## wurtzite GaN (P63mc), Ir on Ga's site, charge +2, no free-carrier scattering, 1e20 defects/cm³
r2SCAN + T-matrix and Boltzmann transport results
remark: this method missed its lab check on dopants that give free carriers
average phonon-defect relaxation rate 1/τ at 1 THz, mass mismatch only: 0.16 ns⁻¹
average phonon-defect relaxation rate 1/τ at 1.5 THz, mass mismatch only: 1.0 ns⁻¹
average phonon-defect relaxation rate 1/τ at 2 THz, mass mismatch only: 4.7 ns⁻¹
average phonon-defect relaxation rate 1/τ at 3 THz, mass mismatch only: 95 ns⁻¹
average phonon-defect relaxation rate 1/τ at 4 THz, mass mismatch only: 77 ns⁻¹
average phonon-defect relaxation rate 1/τ at 6 THz, mass mismatch only: 33 ns⁻¹